First-principles data

- La1 Mg1 Rh4 [F-43m], neutral Mg antisite on the La site, 24-atom cell, μi = μi(pure element): PET-OMAD-S (machine-learned potential) formation energy 1.15 eV
- Bi2 Hf1 O6 Sr1 [R3], neutral Li interstitial defect, 30-atom cell, μi = μi(pure element): r2SCAN formation energy 0.03 eV
- K2RuF2Cl4 [C2/m], neutral Ru vacancy, 36-atom cell, from the pure elements: N12 (remark: doubtful: it includes the strain energy of another functional's geometry) formation energy 6.38 eV
- TiPt3SSe7 [Cm], neutral Pt vacancy (site 2 of 3), 24-atom cell, from the pure elements: LDA (remark: doubtful: it includes the strain energy of another functional's geometry) formation energy 2.71 eV
- Mg2 Pd9 Ta1 [P4/mmm], neutral H interstitial defect, 24-atom cell, μi = μi(pure element): PET-OMAD-S (machine-learned potential) formation energy -0.73 eV
- Al1 In6 Mg5 [Immm], neutral Mg antisite on the In site (next to 1 Al, 4 In and 7 Mg), 36-atom cell, μi = μi(pure element): r2SCAN formation energy 0.02 eV
- Cu1 F3 [P6_322], neutral F vacancy, 24-atom supercell, Cu-rich conditions: r2SCAN formation energy -3.00 eV
- Pt14 Rh1 W1 [P4/mmm], neutral Pt vacancy (site 2 of 5), 32-atom cell, μi = μi(pure element): r2SCAN formation energy 0.80 eV